First-principles data

With r2SCAN meta-GGA, we obtain for nickel silicide (Ni2Si3) (P63/mmc, No. 194) a volume of 13 Å³/atom. With MS-PBEl, we obtain for the Ta-Rh-Co compound TaRhCo (P63/mmc, No. 194) a volume of 14 Å³/atom. With MS-PBEl, we obtain for scandium oxide (Sc2O) (P63mc, No. 186) a volume of 16 Å³/atom. Calculations on tantalum vanadium nitride (TaVN2) (P31m, No. 157) with SevenNet-0 (machine-learned potential) yield a volume of 11 Å³/atom. With PET-OMat-S (machine-learned potential), we obtain for AlBAs2 (P-4m2, No. 115) (-1.6% axial strain in the [001] direction) a volume of 18 Å³/atom. With DFT (PBEsol), we obtain for yttrium gallium selenide (Y3GaSe2) (Immm, No. 71) ((001) in-plane biaxial strain of +1%) a volume of 24 Å³/atom. Calculations on Li2CuSbS4 (I-4, No. 82) with DFT (PBEsol) yield a volume of 20 Å³/atom. Calculations on the Sr-Au-Ag-Zn compound SrAu2AgZn2 (C2/m, No. 12) with DFT (PBEsol) yield a volume of 20 Å³/atom.